Calculated properties

Task: estimate the DFT-LDA result for the (110) surface plane of TiPd₂Zn₃ in P4mm (4.5 Å thick film).
Answer: density of states within about 0.2 eV of the Fermi energy 0.868 states/eV per atom and largest single-site spin moment (m_max) 0.247 Bohr magnetons

Task: estimate the HSE12s+SOC result for a 2D slab of In₅Ga₃Te₂Se₆ in Cm (2 layers thick).
Answer: theoretical minimum direct band gap 1.838 eV

Q: What does GW (G0W0@HSE06) give for ZrSnGeSiO₈ in Pm?
A: The theoretical energy band gap is 4.09 eV.

Task: estimate the GAM result for the (001) surface of K2TeBr4I2 in C2/m (19.3 Å film).
Answer: theoretical energy band gap 2.04 eV

Task: estimate the r²SCAN result for a neutral strontium vacancy defect (site 1 of 2) in Sr₄N₂BrI in R-3m (32 atoms/cell).
Answer: net spin magnetic moment per cell 2 Bohr magnetons and largest single-site spin moment (m_max) 0.614 Bohr magnetons

Task: estimate the HSE result for the (11-20) surface of Ta4SnC2P in P-6m2 (6.5 Å film).
Answer: theoretical energy band gap 0.00 eV

Task: estimate the rev-vdW-DF2 result for a 2D slab of NbS₂H in R3m (4 layers thick) (remark: doubtful).
Answer: VBM depth below vacuum 6.23 eV

Q: What does GGA-PBEsol give for VPd₂Ag in P4/mmm?
A: The mean atomic volume is 14.6 A^3/atom.

Q: What does r²SCAN give for a phosphorus substitutional on oxygen in BaB₂PbO₆ in R-3 (1 out of 24)?
A: The substitution energy is 5.40 eV.

Task: estimate the GGA-PBEsol result for CsRb₂Ag₃Sb₂ in R-3m.
Answer: stiffness matrix element C33 34.70 GPa, stiffness matrix element C44 12.10 GPa, max. Γ phonon freq. (computed cell) 202.5 1/cm, Poisson's ratio (Hill) 0.283, v_L (polycrystal) 2.457 km/s and shear sound speed (polycrystalline) 1.351 km/s

Task: estimate the HSE result for a (100)-oriented film of ordered Cs₀.₆Rb₀.₄I (t_film ≈ 8 Å, surface ∥ parent {211}_cubic).
Answer: E_vac − E_CBM 1.74 eV

Task: estimate the r²SCAN+SOC result for Ta₃NbV₂C₆ in P4mm.
Answer: density of states within about 0.4 eV of the Fermi energy 0.438 states/eV per atom